Crystal  Symmetry  Case  Functional  Density of states within about 0.4 eV of the Fermi level [states/eV per atom]  Spin polarisation near the Fermi level [%]  Largest spin moment on one atom [μB]  Energy relative to the unstrained cell [meV/atom]  Uniaxial stress, positive in tension [GPa]
InMo3O9  P6mm  ε = +3.6% along [0001], all other strain components zero  DFT-r2SCAN  0.198  71.45  0.323  3.564  2.257